Crystal	Symmetry	System	Method	Result
C10H6S2	P-1, #2	-	r2SCAN+D3(BJ)	unit cell dimension a 5.721 Å; unit-cell parameter b 7.578 Å; c lattice constant 9.483 Å; mass per unit volume 1.581 g cm⁻³; average nearest-neighbor distance ⟨dNN⟩ 1.222 Å; shortest H–X distance (X in the first shell) 1.078 Å
PdIr4Sc5	P4/mmm, #123	-	DFT-LDA	electronic density of states near the Fermi level (within about 0.2 eV) 0.311 states/eV per atom
CuNiLaNaAs2	P-6m2, #187	+1.6% biaxial strain in the (0001) plane, other dimensions held	r²SCAN	electronic density of states near the Fermi level (within about 0.4 eV) 0.543 states/eV per atom; strain energy per atom 6.833 meV atom⁻¹; average in-plane stress (tensile positive) 3.229 GPa
Co7Pt3	Amm2, #38	-	EAM (force field)	Hill-averaged shear modulus GH 57.78 GPa; E_Hill 158.1 GPa; Poisson's ratio (Voigt–Reuss–Hill average) 0.368; longitudinal acoustic velocity (polycrystalline average) 4.497 km/s; vt (polycrystal) 2.056 km/s; Debye temperature (elastic) 300.3 K